crystal  space group  case  theory  result
Mg₈SeTe₇  Fmm2  -0.75% biaxial strain in the (100) plane  PET-OMat-S (machine-learned potential)  energy relative to the unstrained structure 0.657 meV/atom; half-trace of the in-plane stress tensor (compression negative) -0.420 GPa
S₂SeSn₅Te₂  R-3m  -  DFT-r2SCAN  volume 28.0 Å^3/atom
CsSe₄TaTl₂  I-42m  -  DFT-r2SCAN  lowest optical phonon frequency at Γ (imaginary shown as negative) 22.18 1/cm
NbSe₈Ti₃  P-3m1  -  r2SCAN+rVV10  density of states within about 0.4 eV of the Fermi energy 0.385 states/eV per atom